DFT results

## amorphous SiO2 with 4.1 OH per nm², reaction O-[C3H9Si]* + MoO2Br2 → O-MoOBr2(O[C3H9Si])* at a full inhibitor layer of (dimethylamino)trimethylsilane (bound by SiMe3(NMe2) + H* → SiC3H9* + C2H7N; 2.8 per nm²), 1.45 nm² cell, gas at 10 Pa
transition-state theory on ωB97M-V//r2SCAN+rVV10 results
remark: not checked against measurements; one patch of a glass that a learned potential made; the slab has a lower form; with estimated vibrations
log10 of the rate constant from the adsorbed state in s⁻¹ at 400 °C: 0.6

## the reaction HCO* → CH* + O* on Al/Co-terminated CoAl(110)
RPBE//rev-vdW-DF2 results
remark: not checked against measurements
ΔE_rxn (species adsorbed separately): -0.67 eV

## amorphous mixed oxide of indium, gallium and zinc in the atomic proportions 1:1:4, O atom (neighbours Zn at 1.92 Å (which has 4 O), Zn at 1.97 Å (4 O), Zn at 1.98 Å (4 O), Zn at 1.99 Å (4 O)), quenched, defect-free, sample ID 2
HSE06 ΔSCF on r2SCAN geometries results
remark: not checked against measurements; a learned potential made the glass
O 1s core-level binding energy shift relative to the O average in the defect-free film: 0.03 eV

## H-terminated Si0.5Ge0.5(001)-(2×1) apart from the reaction site, pseudomorphically strained to Si (−2.0%), reaction SiH2Cl2(g) → SiH2Cl* + Cl* (dissociative adsorption; SiH2Cl goes to the Ge atom and Cl to the Si atom) at the two atoms of one dimer (bare Si and bare Ge), 2.36 nm² surface cell
transition-state theory on rev-vdW-DF2//r2SCAN+rVV10 results
remark: r2SCAN+rVV10 missed its lab check on barriers; a barrierless path may exist; one random arrangement of the alloy
log10 of the rate constant in s⁻¹ from the adsorbed state at 800 °C: 10.5
log10 of the rate constant in s⁻¹ from the adsorbed state at 1000 °C: 10.7